First-principles data

HfN₆Ta₂Zr₃ [#187] / OFR2 / electronic density of states near the Fermi level (within about 0.4 eV): 0.362 states/eV per atom
Mo4Ir3Rh [I4/mmm] / GGA-PBEsol / formation enthalpy: -0.3 eV atom⁻¹
BrCa₂ClO₂ [#12] / DFT-LDA / theoretical band gap E_g: 2.7 eV
In4AlAs5 [Imm2] / r²SCAN+SOC (remark: doubtful: it includes the strain energy of another functional's geometry) / formation enthalpy: -0.4 eV atom⁻¹